DFT results

Formula, Space group, Case, Method, Remark, Result
hexagonal La2O3, P-3m1, "vacancy of O, charge -1, spin 1/2, on the O site with 6 La at a mean 2.73 Å, about C3v symmetry, nucleus: La with 7 O at 2.37 to 2.82 Å, with the most spin, mean of 3 alike", HSE06 hybrid DFT, "hardly checked against measurements for such a metal; this charge is never the stable one; the defect's images may have set the spin's place; the orbital term is left out, and may be large; the isotropic part lacks core polarization", smallest-magnitude principal value of the ¹³⁹La hyperfine tensor 3.16 MHz; intermediate-magnitude principal value of the HFC tensor A(¹³⁹La) -9.39 MHz; largest-magnitude principal value of the ¹³⁹La hyperfine tensor -11.6 MHz
hydroxylated m-ZrO2(-111) surface (4.5 bridging OH/nm²), -, "reaction O-H* + SiMe3(NMe2) → O-SiMe3* + HNMe2 (SiMe3(NMe2) = (dimethylamino)trimethylsilane), 1.33 nm² cell", HSE06-D3(BJ)//r2SCAN+rVV10, r2SCAN+rVV10 missed its lab check on barriers; includes a rearrangement of the surface, activation energy Ea referenced to the adsorbed state 0.93 eV
MgO, Fm-3m, "magnesium-site carbon, charge -2, 2 unpaired electrons, C relaxed off the site, like an interstitial beside a vacancy, no free-carrier scattering, 1e20 defects/cm³", PBEsol (partly with r2SCAN force constants) + T-matrix and Boltzmann transport, the same calculation in r2SCAN missed its lab check on dopants that give free carriers; the defect's scattering is probably a little low; leaves out scattering by the defect's spin or reorientation, κL at 200 K 40.5 W/mK; κL at 400 K 25.5 W/mK; κL at 600 K 18.1 W/mK
clean W(110), -, "ordered monolayer of the alcohol C8H18O (R-OH → RO* + ½ H2, R = octyl), 3.54 molecules per nm², 1 per cell", optB88-vdW on rev-vdW-DF2 geometries, not checked against measurements, "ΔE_rxn per molecule (vs uncoated surface + gas, negative if favourable) -2.47 eV"